Computed values

We ran DFT-r2SCAN on Ca2HfTiO6 [Pc, #7] and found that its formation energy from the elements is -3.5 eV per atom.
We ran DFT-r2SCAN on CaHf2N2 [P3m1, #156] and found that its formation energy from the elements is -1.4 eV per atom.
When RuTaO5 [Cc, #9] is calculated with DFT-HSE06, the formation energy from the elements is -1.8 eV per atom.
We ran DFT-r2SCAN on Pb3Th2Zr4N4 [P63/mmc] (no spin) and found that its formation energy from the elements is -1.2 eV per atom.
We ran DFT-r2SCAN on NiCu4Ge [P4/nmm, #129] and found that its formation energy from the elements is 0.0 eV per atom.
When Ti4V8C7 [R3m, #160] (without spin polarization) is calculated with DFT-r2SCAN, the formation energy from the elements is -0.6 eV per atom.
We ran DFT-r2SCAN on Li2AcPt3 [P6/mmm, #191] and found that its formation energy from the elements is -0.9 eV per atom.
When Na2PbS2 [P-3, #147] is calculated with DFT-r2SCAN, the formation energy from the elements is -1.0 eV per atom.
We ran DFT-r2SCAN on LaPd5Sb [R-3] and found that its formation energy from the elements is -0.7 eV per atom.
When Li16Zn8Al16Se37S2 [P1] is calculated with r2SCAN+rVV10, the formation energy from the elements is -1.1 eV per atom.
We ran DFT-r2SCAN on MgPdAu6 [I4/mmm, #139] and found that its formation energy from the elements is -0.3 eV per atom.
When ScMn6Sn6 [P6/mmm] is calculated with DFT-r2SCAN, the formation energy from the elements is -0.2 eV per atom.
We ran DFT-r2SCAN on CsTlLa2Th2Ti2O12 [Pmma, #51] and found that its formation energy from the elements is -3.4 eV per atom.
When LiGeS2 [P-1, #2] is calculated with DFT-HSE06, the formation energy from the elements is -0.8 eV per atom.
We ran DFT-r2SCAN on Co3Rh4Ge [I4/mmm, #139] (without spin polarization) and found that its formation energy from the elements is 0.1 eV per atom.
When AuScSe2 [R-3m] is calculated with r2SCAN+rVV10, the formation energy from the elements is -1.2 eV per atom.